First-principles data

harmonic transition-state theory on optB88-vdW//rev-vdW-DF2 run on CH3N(CH2)CH2C(CH3)(O)O* → CH3N(CH2)CH2* + CH3C(O)O* on Cu(111) (remark: the same calculation in rev-vdW-DF2 missed its lab check on barriers) finished: log10 of the forward rate constant in s⁻¹ (200 °C) = 8.5, log10 of the forward rate constant in s⁻¹ (300 °C) = 9.5, log10 of the forward rate constant in s⁻¹ (400 °C) = 10.2, log10 of the backward rate constant in s⁻¹ (300 °C, per site at unit coverages) = 3.2
binary-encounter-Bethe (BEB) theory on Hartree-Fock orbitals with an ωB97M-V threshold run on gaseous CF3CH2OCF2CHF2, name: 1,1,2,2-tetrafluoroethyl 2,2,2-trifluoroethyl ether (remark: not checked against measurements) finished: electron-impact ionization rate coefficient (Maxwellian electrons, kT = 2 eV) = 2.7e-17 m³/s, electron-impact ionization rate coefficient (Maxwellian electrons, kT = 3 eV) = 4.3e-16 m³/s, electron-impact ionization rate coefficient (Maxwellian electrons, kT = 5 eV) = 5.3e-15 m³/s, electron-impact ionization rate coefficient (Maxwellian electrons, kT = 10 eV) = 4.8e-14 m³/s
r2SCAN run on bixbyite In2O3 [Ia-3], sodium substitutional on indium (Na_In), charge 0, on the In site with 6 O at 2.13 to 2.23 Å, atom: O with 1 O at 1.51 Å, 1 Na at 2.22 Å and 2 In at 2.29 to 2.32 Å, 2.2 Å from the defect finished: Bader charge of O (ground state) = -0.73 e, change in the Bader charge of O (from the perfect crystal) = 0.56 e
PBE0-D3(BJ)//ωB97X-D3(BJ) run on e + MoO2ClBr → Cl + MoO2Br+ + 2e (dissociative ionization, gas phase) (remark: not checked against measurements) finished: thermochemical threshold energy at 0 K = 13.41 eV
HSE06 (relaxed in HSE06) run on one added water molecule (whole or as two hydroxyls) in amorphous In-Zn oxide (In:Zn = 1:3), at a site beside a void where it rests at charge 0 as two hydroxyls, with O bonded to Zn at 2.00 Å, Zn at 2.02 Å, Zn at 2.04 Å, and O bonded to In at 2.16 Å, Zn at 2.21 Å, Zn at 2.26 Å (remark: a learned potential made the glass; not checked against measurements, and a related check on crystals missed; one site in one model) finished: energy as two hydroxyls less that as the whole molecule = -0.33 eV
transition-state theory on ωB97M-V//r2SCAN+rVV10 run on (0001) surface of GaN with hydrogen coverage outside the reaction site and a single scandium atom in the nearest like top-layer position not bonded to that site, reaction NH3(g) + CH3* → NH2* + CH4(g) (exchange with a surface group; the molecule's H atom bonds to the surface group's C atom, and the rest of the molecule stays on the surface) at a surface Ga atom, θ_H = 0.75 ML, neighbouring Ga site occupied by H, cell area 1.05 nm² (remark: not checked against measurements; the barrier may be largely the molecule's release from another site; the surface rearranged as it relaxed) finished: log10 of the rate of crossing the barrier in s⁻¹ (from the gas at 1 Torr, per free site, 700 °C) = -1.1, log10 of the rate of crossing the barrier in s⁻¹ (from the gas at 1 Torr, per free site, 900 °C) = -0.6, log10 of the rate of crossing the barrier in s⁻¹ (from the gas at 1 Torr, per free site, 1100 °C) = -0.1, log10 of the rate constant of crossing the barrier in s⁻¹ (from the adsorbed state, 700 °C) = 4.6, log10 of the rate constant of crossing the barrier in s⁻¹ (from the adsorbed state, 900 °C) = 6.1, log10 of the rate constant of crossing the barrier in s⁻¹ (from the adsorbed state, 1100 °C) = 7.1
rev-vdW-DF2 run on atomic Si adsorbed on Ru/Si-terminated CsCl-type RuSi(110) (remark: this method missed its lab check) finished: formation energy (against SiH4(g) and H2(g)) = -0.08 eV
r2SCAN run on P substituting for Mo at the (112)[1-10] symmetric tilt grain boundary in C11b MoSi2, 2.44 solute atoms per nm² finished: shortest P-Si distance = 2.42 Å, shortest P-Mo distance = 2.48 Å, expansion normal to the boundary, relative to the clean one = 0.16 Å
harmonic transition-state theory on RPBE//rev-vdW-DF2 run on Al(CH3)I2(ads) → Al(CH3)I(ads) + I(ads) on Al-terminated θ-phase CuAl2(001) finished: log10 of the forward rate constant in s⁻¹ (200 °C) = 10.5, log10 of the forward rate constant in s⁻¹ (300 °C) = 10.9, log10 of the forward rate constant in s⁻¹ (400 °C) = 11.2, log10 of the backward rate constant in s⁻¹ (300 °C, per site at unit coverages) = 11.2, log10 of the reaction probability per collision from the gas (300 °C) = 0.0
r2SCAN run on amorphous phase of In-Ga-Zn-O with 2:2:1 cation stoichiometry, Zn atom (bonded to 4 O at 1.86 to 2.15 Å), undefected host, quenched structure no. 8 (remark: such values missed their lab check; a learned potential made the glass) finished: quadrupole coupling C_Q of ⁶⁷Zn = 30.9 MHz, field-gradient asymmetry η = 0.72
rev-vdW-DF2//r2SCAN+rVV10 run on otherwise clean Si(001)-2×1 with rebonded SB steps, reaction H* + H* → H2(g) (recombinative desorption) at the two atoms of the upper terrace's last dimer (Si-H and Si-H), 4.73 nm² cell (remark: not checked against measurements; the steps were kept buckled, though a level form with spins is lower in some methods) finished: reaction energy (to the adsorbed products, before desorption) = 1.67 eV
rev-vdW-DF2 run on Si2H6/Ru(0001) with 2.5 acac nm⁻² preadsorbed, 1.59 nm² cell, acac: acetylacetonate (remark: an adsorbate has partly split; an adsorbed state may be short-lived; it may split as it lands) finished: shortest bond from adsorbate Si to surface Ru = 2.33 Å, shortest bond from adsorbate H to surface Ru = 1.68 Å, longest Si-H bond length within the adsorbate = 1.84 Å, Si-Si bond length within the adsorbate = 2.78 Å
LDA on r2SCAN+rVV10 geometries run on substrate-free ZrO2 film 6 cation layers thick, cut parallel to the (011) plane of the monoclinic P21/c crystal, before adsorption (remark: not checked against measurements) finished: surface energy (mean of both faces) = 1.7 J/m², energy relative to the bulk monoclinic (P21/c) phase = 664.5 meV per cation, magnitude of the difference between its faces' vacuum levels = 0.00 eV
HSE06-D3(BJ) on r2SCAN+rVV10 geometries run on one Br atom on free-standing pristine monolayer h-BN (remark: barely checked against measurements) finished: binding energy (at its deepest site, against the free atom, positive if bound) = 0.43 eV, energy relative to ½ Br2 (at its deepest site) = 0.72 eV
r2SCAN run on HfO2 [P21/c], monoclinic baddeleyite phase, a < b < c, β = 100°, [10-1] tension, all other stress components relaxed finished: strain energy (at 1% tensile strain) = 0.6 meV/atom, strain energy (at 2.5% tensile strain) = 3.7 meV/atom, strain energy (at 5% tensile strain) = 15.4 meV/atom, strain energy (at 7.5% tensile strain) = 35.2 meV/atom, strain energy (at 8.8% tensile strain) = 47.9 meV/atom, strain energy (at 10% tensile strain) = 62.0 meV/atom
r2SCAN-D4//ωB97X-D3(BJ) run on the gas-phase dissociation PtMe → Pt + CH3 (remark: not checked against measurements; a ground state's spin is unsure) finished: bond dissociation energy at 0 K = 2.97 eV
B2GP-PLYP-D3(BJ)//ωB97X-D3(BJ) run on gas-phase DEA pathway of ZrF4(OH2) with ZrF4⁻ as the ionic fragment and H2O as the neutral fragment (remark: not checked against measurements) finished: thermochemical threshold energy at 0 K = 0.17 eV
RPBE//rev-vdW-DF2 run on atomic F adsorbed on Si-terminated C49-TiSi2(021) (axes a < c < b) (remark: the same calculation in rev-vdW-DF2 missed its lab check) finished: adsorption energy (negative if bound) = -4.70 eV, formation energy (against HF(g) and H2(g)) = -1.02 eV
r2SCAN + transition-state theory run on V_O in a-Ga-Zn-O (Ga:Zn = 1:2), structure 1, 156 atoms per cell (remark: a learned potential made the glass; not checked against measurements) finished: log10 of the defect's diffusivity in cm²/s (charge +2, at 100 °C) = -19.7, log10 of the defect's diffusivity in cm²/s (charge +2, at 200 °C) = -16.0, log10 of the defect's diffusivity in cm²/s (charge +2, at 300 °C) = -13.6, log10 of the defect's diffusivity in cm²/s (charge +2, at 400 °C) = -11.9
harmonic transition-state theory on RPBE//rev-vdW-DF2 run on dissociation of adsorbed SiHI2 into SiHI* and I* on Si-terminated TaSi2(10-12) (remark: no saddle, as the path falls straight to the products) finished: log10 of the forward rate constant in s⁻¹ (200 °C) = 11.7, log10 of the forward rate constant in s⁻¹ (300 °C) = 11.7, log10 of the forward rate constant in s⁻¹ (400 °C) = 11.7
PBEsol on HSE06 geometries run on zinc-blende GaAs [F-43m], O on As's site next to a vacancy of Ga, charge 0, spin 1, about Cs symmetry, nucleus: As with 4 Ga at 2.45 to 2.49 Å, 6.77 Å from the atom with the most spin, mean of 2 alike finished: quadrupole coupling eQVzz/h of ⁷⁵As = 12.5 MHz, net spin on the atom (in its Voronoi cell) = 0.022 electrons
r2SCAN+rVV10//rev-vdW-DF2 run on the reaction CNH* → CN* + H* on Mo(321) (remark: not checked against measurements) finished: reaction energy (each species adsorbed separately) = -0.95 eV
a collision-limit estimate on CCSD(T)//PBE0-D3(BJ) run on the gas-phase reaction CI3 → CI2 + I (remark: not checked against measurements) finished: log10 of an upper bound on the high-pressure rate constant in s⁻¹ (200 °C) = -3.4, log10 of an upper bound on the high-pressure rate constant in s⁻¹ (300 °C) = 0.0, log10 of an upper bound on the high-pressure rate constant in s⁻¹ (400 °C) = 2.4
ωB97M-V/SMD//B3LYP-D4 with 12 explicit outer waters and a learned potential's vibrations run on aqueous conversion of [MoOCl2(OH)2(H2O)]⁻ (octahedral, doublet) to [MoOCl2(OH)2]⁻ (trigonal bipyramidal, doublet), mass-balanced with liquid-phase water (remark: not checked against measurements; unsure by about 10 kJ/mol) finished: standard Gibbs energy change at 25 °C = 2.0 kJ/mol